First-principles data

Crystal, Symmetry, System, Method, Remark, Result
amorphous SiO2 with 4.1 OH/nm², -, "band of the Si-O stretch of OH bonded to Si (mixed with the motion of the slab's own bonds; the 2nd highest in wavenumber of 3 such; 2 modes per cell) at the reacting site after the step O-H* + HfCl4 → O-HfCl3* + HCl, slab model with a cell area of 1.5 nm²", r2SCAN+rVV10, "such values missed their lab check in r2SCAN+rVV10; one small patch, and a learned potential made the glass; the product may have lower forms", harmonic wavenumber (intensity-weighted mean) 973 cm-1; harmonic wavenumber with D in place of H 958 cm-1
H-passivated Si(100)-2×1 surface made up of H–Si–Si–H dimers, -, "band of the symmetric C-H stretch of CH2 bonded to C and N (3 modes per cell) at the reacting site after the step Si-H* + Hf(NEt2)4 → Si-Hf(NEt2)3* + HNEt2, slab model with a cell area of 1.2 nm²", rev-vdW-DF2, the product may have lower forms, harmonic wavenumber (intensity-weighted mean) 2847 cm-1
clean (0001) surface of ruthenium, -, "band of the skeletal bend at N bonded to two C and two Ru (mixed with the rock of CH3 bonded to N; skeletal bend at N bonded to two C, Ru and Ti; the higher in wavenumber of 2 such; 2 modes per cell) at the reacting site after the step Ti(NMe2)4 → Ti(NMe2)3* + NMe2*, slab model with a cell area of 1.0 nm²", r2SCAN+rVV10, such values missed their lab check in r2SCAN+rVV10; the product may have lower forms, harmonic wavenumber (intensity-weighted mean) 524 cm-1; harmonic wavenumber with D in place of H 453 cm-1
MgO, Fm-3m, "B on Mg's site next to Ga on Mg's site, charge +2, Cs symmetry, local vibrational mode: the 2nd highest of 4", HSE06 at r2SCAN's lattice, "its lab check passed, but had no case like this", harmonic wavenumber 1178 cm-1
bare Ir(111), -, "gain peak (mostly the umbrella of CH3 bonded to Si) in the infrared difference spectrum (after less before, reacting groups only, field normal to the surface, 20 cm-1 line width) of the step SiMe3* → SiMe2* + Me* (earlier: SiMe3(NMe2) dissociates at its bond to NMe2), 1.0 nm² cell", r2SCAN+rVV10, such values missed their lab check in r2SCAN+rVV10; the product may have lower forms, harmonic wavenumber 1244 cm-1
amorphous InGaZnO4 with 6.9 OH/nm², -, "band of the Ga-O stretch of OH bonded to Ga (the lower in wavenumber of 2 such; one mode per cell) at the reacting site before the step O-H* + O-AlCl2* → (O)2AlCl* + HCl (earlier: AlCl3 monomer binds at O-H and loses Cl as HCl), slab model with a cell area of 1.2 nm²", PBEsol, "such values missed their lab check in r2SCAN+rVV10; one small patch, and a learned potential made the glass; other bonds also changed, which the equation doesn't show", harmonic wavenumber 599 cm-1
"hydroxylated α-Al2O3(0001), with 15.3 bridging OH per nm²", -, "band of the O-H stretch of weakly hydrogen-bonded OH bonded to two Al (the lower in wavenumber of 2 such; one mode per cell) at the reacting site before the step O-H* + O-SiMe2(NMe2)* → (O)2SiMe2* + HNMe2 (earlier: SiMe2(NMe2)2 binds at O-H and loses NMe2 as HNMe2), 1.4 nm² cell", rev-vdW-DF2, such values missed their lab check in r2SCAN+rVV10, harmonic wavenumber 3722 cm-1
β-Si3N4(0001) with surface densities of 6.0 nm⁻² for NH2 and 6.0 nm⁻² for NH, -, "band of the N-H stretch of weakly hydrogen-bonded NH bonded to two Si (one mode per cell) at the reacting site after the step N-H* + SiCl4 → N-SiCl3* + HCl, slab model with a cell area of 1.5 nm²", PBEsol, such values missed their lab check in r2SCAN+rVV10; the product may have lower forms, harmonic wavenumber 3329 cm-1
α-gallium(III) nitride, -, "complex formed by a B-on-Ga substitution and a B-on-Ga substitution, charge +1, C1 symmetry, local vibrational mode: the 12th highest of 13 found about its light atoms, in a phonon gap", r2SCAN, "its lab check passed, but had no case like this; further local modes may be missing", harmonic wavenumber 404 cm-1; harmonic wavenumber (¹⁰B in place of ¹¹B at both of the defect's B) 408 cm-1
hydroxylated (-111)-oriented monoclinic HfO2 surface with 2.3 × 10¹⁴ terminal and 2.3 × 10¹⁴ bridging OH per cm², -, "band of the torsion of OH bonded to Hf (mixed with the motion of the slab's own bonds; one mode per cell) at the reacting site before the step O-H* + MoOCl4 → O-MoOCl3* + HCl, slab model with a cell area of 1.3 nm²", r2SCAN+rVV10, "such values missed their lab check in r2SCAN+rVV10; other bonds also changed, which the equation doesn't show; less sure, as it couples to atoms that were held", harmonic wavenumber 552 cm-1
Ge(100)-2×1 saturated with one SH and one H per dimer (SH groups aligned on one side of the row), -, "band of the S-H stretch of weakly hydrogen-bonded SH bonded to Ge (one mode per cell) at the reacting site before the step S-H* + HfCl4 → S-HfCl3* + HCl, slab model with a cell area of 1.3 nm²", rev-vdW-DF2, -, harmonic wavenumber 2466 cm-1
clean (110) surface of molybdenum, -, "band of the bend of SiH bonded to four Mo (the higher in wavenumber of 2 such; one mode per cell) at the reacting site after the step SiH2Cl* → SiH2* + Cl* (earlier: SiH2Cl2 dissociates at its bond to Cl), slab model with a cell area of 1.1 nm²", r2SCAN+rVV10, such values missed their lab check in r2SCAN+rVV10; the product may have lower forms, harmonic wavenumber 594 cm-1; harmonic wavenumber with D in place of H 435 cm-1
zinc-blende aluminum arsenide, F-43m, "complex formed by a Si-on-Al substitution and a Be-on-Al substitution, charge 0, Cs symmetry, local vibrational mode: the 3rd highest of 3", HSE06 at r2SCAN's lattice, may lie within the host's longitudinal optical band, "harmonic wavenumber (64-site cell, one k-point) 426 cm-1"